Computed values

BaH3Pd in Pm-3m; r2SCAN; D(E_F): 0.148 per eV per atom
RbPbCl3 in Cmcm; r2SCAN+rVV10; heat of formation: -1.80 eV per atom
AgInS4Sn2 in C2/m; r2SCAN+rVV10; magnetic moment per atom: 0.00 μB per atom
BaFMnSb in P4/nmm; r2SCAN; magnetic moment per atom: 0.00 μB per atom
SnS in C2/m; derived from a calculation of effective masses (r2SCAN on HSE06+D3's structure, without spin-orbit coupling); avg. in-plane m_h* from r2SCAN: 0.21 m0
BaCdLi8 in R-3m; r2SCAN; lowest Γ-point optical vibrational wavenumber: 30 1/cm; maximum phonon frequency ω_max at the Gamma point (no NAC): 340 1/cm; frequency of Ba vibrating in phase with its periodic images: 45 1/cm
ordered Cs0.5Rb0.5PbF3 in R3; at 0 K, r2SCAN; max. clamped EO coefficient r_ij: 9.70 pm/V; maximum clamped electro-optic figure of merit n³r: 43.2 pm/V; clamped (n³r/ε)_max with ε along the field: 3.40 pm/V
NaSrAu4 in F-43m; r2SCAN; volumetric mass density: 11.59 g/cm3; energy above the lowest-energy combination of other phases: 37 meV atom⁻¹; atomisation energy per atom: 3.31 eV per atom; D(E_F): 0.43 per eV per atom